In the lab, Si3N4 (amorphous) shows a band gap of 5.0 eV (approximate value). We ran GGA-PBE on β-silicon nitride (space group P6_3/m, No. 176) and found that its theoretical E_g is 4.3 eV.